hafnium dioxide in Pca2_1, tungsten at the hafnium position, charge +1, spin 1/2, about C1 symmetry, nucleus: O with 1 W at 2.06 Å and 3 Hf at 2.16 to 2.30 Å, 2.06 Å from the atom with the most spin by PBEsol on HSE06 geometries (remark: the electron may be partly the host's own) => isotropic ¹⁷O hyperfine coupling a 1.60 MHz, axial ¹⁷O hyperfine coupling b (A∥ = a + 2b) -4.59 MHz, quadrupole coupling eQVzz/h of ¹⁷O -1.98 MHz, net spin on the atom (in its Voronoi cell) 0.042 electrons
aluminium in Fm-3m, kink in the step along [011] on the (100) surface, using the kinked (29 -5 3) surface without reconstruction, kink separation 11.4 Å, terraces of width 10.3 Å by r²SCAN+rVV10 on rescaled PBEsol geometries (remark: this method missed its lab check; not converged with the slab's thickness or the k-mesh) => kink formation energy 146 meV, mean distance between thermal kinks (estimated at 25 °C for independent kinks) 42 nm, mean distance between thermal kinks (estimated at 200 °C for independent kinks) 5.4 nm, mean distance between thermal kinks (estimated at 400 °C for independent kinks) 2.1 nm
cubic TaN(100) + 20.8 H/nm² (adsorbed on the bare surface), cell area 0.77 nm² by r²SCAN+rVV10 (remark: a rebuilt layer, which a real surface needn't reach; r2SCAN+rVV10's magnetism here may be an artefact; the slab may be too thin; the starting surface has a lower form) => work function 4.33 eV, change in work function from the unmodified surface 1.21 eV
bare buckled-dimer Si(100)-p(2×2) + Cl (8.5 nm⁻²), recoil ejection of Cl from the surface, topmost Cl, bonded to 1 surface Si atom, initial velocity along the outward normal, 1.18 nm² supercell, T = 0 K by HSE06 on r²SCAN geometries (remark: the same calculation in r2SCAN missed its lab check on differences between elements' cohesive energies) => frozen-atom removal energy (to take neutral Cl far away with every atom frozen) 4.35 eV
gas-phase conversion of Rh(CH2CHCH2)(CO)2 to Rh(PH2)(CO)2 via protonolysis by PH3 with release of CH3CHCH2 by transition-state theory with Eckart tunneling on CCSD(T)//ωB97X-D3(BJ) (remark: the same calculation in ωB97M-V missed its lab check on rates; its basis overbinds saddles with such heavy atoms, so the barrier is probably too low) => log10 of the rate constant in cm³ molecule⁻¹ s⁻¹ (100 °C, high-pressure limit) -24.9, log10 of the rate constant in cm³ molecule⁻¹ s⁻¹ (200 °C, high-pressure limit) -22.5, log10 of the rate constant in cm³ molecule⁻¹ s⁻¹ (300 °C, high-pressure limit) -21.0, log10 of the rate constant in cm³ molecule⁻¹ s⁻¹ (400 °C, high-pressure limit) -19.8
interstitial hydrogen in amorphous indium gallium magnesium oxide (In:Ga:Mg = 1:1:1), number of atoms: 154, sample index: 5 by HISS (remark: a learned potential made the glass; not checked against measurements) => transition level below conduction band (+1/-1, between each charge's most stable site, counting only the hydride at -1) -0.51 eV, transition level below conduction band (+1/-1, between each charge's most stable site) -0.22 eV
reaction MoHCp2* → MoCp2* + H* on Si-terminated Mo3Si(110) by harmonic transition-state theory on r²SCAN+rVV10//rev-vdW-DF2 (remark: the same calculation in rev-vdW-DF2 missed its lab check on barriers; an adsorbate's ring lies on the surface, and has nearly left its metal) => log10 of the backward rate constant in s⁻¹ (300 °C, per site at unit coverages) 9.3
alpha-aluminium oxide in R-3c, calcium at the aluminum position neighboring a missing oxygen atom, lowest-energy configuration for each charge state by DD-r²SCAN (remark: not checked against measurements) => relaxation volume (charge +1, Fermi level at the valence band top) 9.3 Å³, relaxation volume (charge +1, Fermi level at the conduction band bottom) 17.3 Å³, slope of the formation energy with tensile biaxial strain in the (001) plane (charge +1, Fermi level at the valence band top) -229 meV/%, slope of the formation energy with tensile strain under uniaxial stress along [100] (charge +1, Fermi level at the valence band top, minimum over orientations) -124 meV/%, slope of the formation energy with tensile strain under uniaxial stress along [100] (charge +1, Fermi level at the valence band top, maximum over orientations) -17 meV/%
galena (PbS) in Fm-3m, Hf on Pb's site by DD-RSH-CAM => distance from the Hf atom to its nearest neighbour, S (charge +2) 2.57 Å, displacement of the Hf atom from the lattice site (charge +2) 0.00 Å
YAl3N4 in Cm, interstitial Pt, an ordered alloy by r²SCAN (remark: this charge state isn't settled) => distance from the Pt atom to its nearest neighbour, N (charge +4) 2.19 Å, distance from the Pt atom to its nearest neighbour, N (charge +2) 1.87 Å, distance from the Pt atom to its nearest neighbour, N (charge +1) 1.91 Å, distance from the Pt atom to its nearest neighbour, N (charge 0) 1.97 Å, distance from the Pt atom to its nearest neighbour, N (charge -1) 2.35 Å, distance from the Pt atom to its nearest neighbour, Al (charge -3) 2.38 Å
gaseous SnF2I, name: difluoroiodotin by binary-encounter-Bethe (BEB) theory on G0W0 levels//ωB97X-D3(BJ) (remark: not checked against measurements) => total electron-impact ionization cross section at 70 eV 10.6 Å², total electron-impact ionization cross section at 100 eV 10.3 Å², total electron-impact ionization cross section at 200 eV 8.27 Å², total electron-impact ionization cross section at 500 eV 4.93 Å², total electron-impact ionization cross section at 1000 eV 3.01 Å²
clean Au(111), ordered monolayer of the carboxylic acid C11H5F17O2 (R-COOH → RCOO* + ½ H2, R = 1H,1H,2H,2H-perfluorodecyl), 2.29 molecules per square nanometre, with 1 in the computational cell by r²SCAN+rVV10 on rev-vdW-DF2 geometries (remark: not checked against measurements; without the herringbone reconstruction) => reaction energy per molecule (from the uncoated surface and the gas, negative if favourable) -0.59 eV, work function of the uncoated surface 5.29 eV
Hf0.5Zr0.5O2 (polar orthorhombic Pca2₁) doped with Sc on 12.5% of the cation sublattice and charge-balanced by vacancies on 3.12% of O sites, biaxially strained (0%) (001) film, single Hf14Zr14Sc4O62 SQS, coherent polarization reversal through the tetragonal structure by r²SCAN+rVV10 (remark: this method missed its lab check; real films switch at far lower fields) => intrinsic coercive field from the path's steepest slope (forward) 5.8 MV/cm, intrinsic coercive field from the path's steepest slope (backward) 5.3 MV/cm
polar orthorhombic (Pca21) ZrO2 with Sr on 6.25% of the cation sites and Nb on 12.5% of the cation sites, stress-free, one quasi-random Zr26Nb4Sr2O64 cell, single domain, axis 1 the long one and 3 along the polarization as counted from fluorite by HSE06 (remark: not checked against measurements) => piezoelectric constant d33 -1.0 pm/V, piezoelectric constant d31 -13.0 pm/V, piezoelectric constant d32 -4.0 pm/V, piezoelectric constant d15 -6.6 pm/V, piezoelectric constant d24 12.1 pm/V, piezoelectric constant d33,f of a clamped film (along c) -4.40 pm/V
platinum cobaltate in R-3m, delafossite structure, in shear on (0001) along [0-110], other stresses relaxed by RPBE (remark: the same calculation in r2SCAN missed its lab check) => ideal shear strength (first peak of the true stress) 27.8 GPa
Ge(001)-(2×1):Cl, reaction PH3(g) + Cl* → PH2* + HCl(g) (exchange with a surface group; the two bonds swap partners) at a surface Sn atom next to Ge, surface supercell of 2.56 nm² by transition-state theory on r²SCAN+rVV10 (remark: not checked against measurements) => log10 of the rate of crossing the barrier in s⁻¹ (from the gas at 1 Torr, per free site, 300 °C) -2.0, log10 of the rate of crossing the barrier in s⁻¹ (from the gas at 1 Torr, per free site, 400 °C) -1.4, log10 of the rate of crossing the barrier in s⁻¹ (from the gas at 1 Torr, per free site, 500 °C) -0.9, log10 of the rate constant of crossing the barrier in s⁻¹ (from the adsorbed state, 300 °C) 6.7, log10 of the rate constant of crossing the barrier in s⁻¹ (from the adsorbed state, 400 °C) 7.6, log10 of the rate constant of crossing the barrier in s⁻¹ (from the adsorbed state, 500 °C) 8.3
reaction C2H2* → 2 CH* on Ru/Si-terminated CsCl-type RuSi(110) precovered with 14.4 Si per nm², A = 0.97 nm² by harmonic transition-state theory on r²SCAN+rVV10//rev-vdW-DF2 (remark: the same calculation in rev-vdW-DF2 missed its lab check on clean surfaces' barriers; the surface itself rearranges; an adsorbed state may be short-lived; the barrier may be too high, as the path starts above the reactants' lowest state) => log10 of the forward rate constant in s⁻¹ (200 °C) -6.2, log10 of the forward rate constant in s⁻¹ (300 °C) -2.7, log10 of the forward rate constant in s⁻¹ (400 °C) -0.3, log10 of the backward rate constant in s⁻¹ (300 °C, per site at unit coverages) -11.4
aqueous-phase Si–H scission by NH2O⁻ in the SiH2(SiH3)-H cluster model of Si, explicit solvation by 3 further H2O, 1 mol dm⁻³ etchant, by an associative mechanism by ωB97M-V/SMD//B3LYP-D4 (remark: this method missed its lab check; the change with temperature is unreliable) => Gibbs energy barrier at 80 °C (largest rise from the reactants or any minimum reached first) 76.6 kJ/mol, log10 of the Eyring rate per bond in s⁻¹ (80 °C, 1 mol/L of etchant) 1.5
a-InGaZnO (In:Ga:Zn = 5:1:6), O atom (bonded to 3 In and 1 Zn at 1.98 to 2.28 Å), undefected host, quenched structure no. 7 by r²SCAN (remark: such values missed their lab check; a learned potential made the glass) => quadrupole coupling C_Q of ¹⁷O -1.57 MHz, field-gradient asymmetry η 0.57
Ti3SiC2 in P63/mmc, Mg migration by the vacancy mechanism, on Si's site, paired with a vacancy of Si by optB86b-vdW on r²SCAN geometries (remark: not checked against measurements) => solute-vacancy binding energy (positive if they attract) -0.04 eV
platinum in Fm-3m, Ga on Pt's site at the 1/2⟨110⟩ 60° dislocation, Burgers vector b = 1/2⟨110⟩, ξ = ⟨110⟩, glide on (111), linear defect density of 1 per 8.3 Å by r²SCAN on PBEsol geometries (remark: this method missed its lab check in other metals) => binding energy to the dislocation (positive if they attract) 0.15 eV
reaction AlH2(Me-amd)* → AlH(Me-amd)* + H* on Co(0001), Me-amd: N,N'-dimethylacetamidinate by rev-vdW-DF2 (remark: this method puts whole depositions too far uphill) => reaction energy (each species adsorbed separately) -0.75 eV
splitting of surface-bound SiH3Cl into surface-bound SiH2Cl and one hydrogen adatom on the Si termination of C54-TiSi2(111) precovered with CH3 at an areal density of 10.3 nm⁻², A = 1.36 nm² by harmonic transition-state theory on optB88-vdW//rev-vdW-DF2 (remark: the same calculation in rev-vdW-DF2 missed its lab check on clean surfaces' barriers; the surface itself rearranges; the layer rearranges into a lower form than its reference; the layer has a lower arrangement that the search missed; counts from the reactant's rearranged layer; the top may be too high, as its layer is in a higher form than the reactant's; may include a further rebuilding of the surface; the barrier may be too low, as DFT didn't follow the whole path) => log10 of the forward rate constant in s⁻¹ (200 °C) -12.4, log10 of the forward rate constant in s⁻¹ (300 °C) -8.4, log10 of the forward rate constant in s⁻¹ (400 °C) -5.6
α-cristobalite SiO2(101) surface with 4.9 single silanol groups per nm², Ru atom (in C5H5O3Ru; bonded to 3 C, and to 2 O of the surface) of the adsorbed product of the step O-Ru(C5H5)* + O3 → O-Ru(C5H5O3)* (earlier: RuCp2 binds at O-H and loses Cp as CpH), surface coverage 0.61 nm⁻² by r²SCAN ΔSCF on r²SCAN+rVV10 geometries (remark: not checked against measurements; the product may have lower forms; about the mean of a spin-split line; less sure for a transition metal in a compound) => core-level Ru 3d5/2 binding-energy shift (relative to Ru bonded to 10 C in gaseous RuCp2) 1.26 eV, initial-state part of the Ru 3d5/2 shift (relative to Ru bonded to 10 C in gaseous RuCp2) 1.54 eV, final-state (screening) part of the Ru 3d5/2 shift (relative to Ru bonded to 10 C in gaseous RuCp2) -0.28 eV
silyl-transfer reaction Al(CH3)2Cl + Si2Cl6 → Al(SiCl3)(CH3)2 + SiCl4 in the gas phase by transition-state theory with Eckart tunneling on PBE0-D3(BJ)//ωB97X-D3(BJ) (remark: not checked against measurements) => log10 of the rate constant in cm³ molecule⁻¹ s⁻¹ (100 °C, high-pressure limit) -34.3, log10 of the rate constant in cm³ molecule⁻¹ s⁻¹ (200 °C, high-pressure limit) -30.3, log10 of the rate constant in cm³ molecule⁻¹ s⁻¹ (300 °C, high-pressure limit) -27.7, log10 of the rate constant in cm³ molecule⁻¹ s⁻¹ (400 °C, high-pressure limit) -25.8
Si_3≡C• defect near the interface of SiO2 on the polar faces of 4H-SiC, 0.8 Å into the 4H-SiC from interface 2, the C face, (000-1), of 4H-SiC against SiO2, total charge 0, reaction: C-H + HCl → C-Cl + H2 by RPBE (remark: one path at one site in one model; an end point may not be fully relaxed; not checked against measurements) => energy of the transition state relative to the neutral passivated site alone and HCl in the gas 7.15 eV, reaction energy from separated reactants to separated products 2.58 eV
gallium zinc oxide (amorphous, 1 Ga per 5 Zn), Zn atom (bonded to 4 O; 3.58 Å from the defect) at interstitial H (charge -1; as a hydroxyl; nearest metals Zn at 2.5 Å, Zn at 2.5 Å, Zn at 2.8 Å, Zn at 2.9 Å and Ga at 3.0 Å) by r²SCAN (remark: not checked against measurements; a learned potential made the glass; metals trap two of the electrons, and in HSE06 such forms are almost never as stable as charge +1; includes a lasting rearrangement of the glass; without the cell's charged background, about 0.2 eV higher per unit of positive charge; with the core hole its sign may differ) => initial-state Zn 1s binding-energy shift (relative to its element's mean in the defect-free film) -0.05 eV, initial-state Zn 1s binding-energy shift (relative to the same atom without the defect) 0.10 eV
amorphous Y2Si2O7, one H2O molecule, at one cell's bottleneck, in a ring of 3 Y, 3 Si and 6 O atoms, centred 1.95 Å from the nearest atom of the undisturbed glass, closest contact H to O 1.47 Å by rev-vdW-DF2 on r²SCAN+rVV10 geometries (remark: not checked against measurements; a learned potential made the glass; for the intact gas, which may also react with the glass; a lower path may be missing) => barrier to permeation (highest point of the easiest path through the glass, relative to the free gas) 1.13 eV, barrier to diffusion (highest point of the easiest path through the glass, relative to the lowest site) 2.31 eV
zinc-blende SiGe in F-43m, interstitial F next to interstitial O, an ordered alloy, charge 0, spin 1/2, about Cs symmetry, nucleus: F with 1 Si at 1.69 Å, part of the defect, 4.48 Å from the atom with the most spin by HSE06 (remark: this charge is never the stable one; sensitive to the k-mesh; in a test radical the isotropic part was over 25% off the all-electron value) => isotropic ¹⁹F hyperfine coupling a 23.6 MHz, axial ¹⁹F hyperfine coupling b (A∥ = a + 2b) 17.9 MHz
CF2O adsorbed on the Rh(100) surface by r²SCAN+rVV10//rev-vdW-DF2 (remark: the same calculation in rev-vdW-DF2 missed its lab check; some starts fell apart, so it may be short-lived) => adsorption energy (negative if bound) -1.10 eV, formation energy (against H2O(g), CH4(g), HF(g) and H2(g)) 1.90 eV
carborundum in F-43m, interstitial Al at the C core of the 90° Shockley partial, Burgers vector 1/6⟨112⟩, line along ⟨110⟩, glide plane (111), core structure: glide set, with the double-period reconstruction, one defect per 12.3 Å of line by r²SCAN (remark: this method missed its lab check in Si) => binding energy to the dislocation (positive if they attract, Fermi level at mid-gap, charge +1 at the core and +3 in the bulk) 2.82 eV, binding energy to the dislocation (positive if they attract, charge +3) 1.70 eV
amorphous Al2O3 capped with amorphous HfO2, interstitial H (charge -1; 4.7 Å into the amorphous Al2O3 from the interface; nearest its centre are H at 0.0 Å, Al at 1.8 Å and Al at 1.8 Å) in a stack by PBEsol on HSE06 geometries (remark: atoms' shifts narrowly missed their lab check; one small model of the interface) => initial-state Al 2p binding-energy shift caused by the defect (one atom 1.8 Å from the defect's centre, the lower in value of 2 sorts there) -0.65 eV, initial-state Al 2p binding-energy shift caused by the defect (one atom 1.8 Å from the defect's centre, the higher in value of 2 sorts there) -0.18 eV, initial-state O 1s binding-energy shift caused by the defect (one atom 2.4 Å from the defect's centre, the 4th highest in value of 4 sorts there) -0.59 eV, initial-state O 1s binding-energy shift caused by the defect (one atom 2.4 Å from the defect's centre, the 3rd highest in value of 4 sorts there) -0.47 eV, initial-state O 1s binding-energy shift caused by the defect (one atom 2.4 Å from the defect's centre, the 2nd highest in value of 4 sorts there) -0.33 eV, initial-state O 1s binding-energy shift caused by the defect (one atom 2.4 Å from the defect's centre, the highest in value of 4 sorts there) 0.13 eV